Calculated properties

DFT-HSE06 predicts that MgZn3S2Se2 in R3m has a calculated band gap of 2.64 eV.
MACE-MPA-0 (machine-learned potential) gives Nb2NiAl3 in P63/mmc a bulk modulus of 161 GPa.
DFT-r2SCAN gives CaPtAl4Ge2 in R-3m a density of 5.110 g/cm³, a mean distance to the nearest neighbour of 2.612 Å, a lattice constant a of 4.145 Å, a lattice constant c of 32.00 Å and a mean distance from the Pt site to its 8 nearest neighbours of 2.548 Å.
DFT-PBEsol gives SrCo3V4O12 in Im-3 (constrained to the CaCo3V4O12 lattice) a calculated band gap of 0.00 eV.